* Sn₂Si₃CGe₄ (#160): DFT-LDA (remark: doubtful) D(E) averaged from about 0.2 eV below to about 0.2 eV above E_F 0.161 states/eV per atom
* SnZrS2 (R-3m): GGA-PBEsol D(E) averaged from about 0.2 eV below to about 0.2 eV above E_F 0.562 states/eV per atom, average band velocity magnitude at E_F 5.487 10⁵ m/s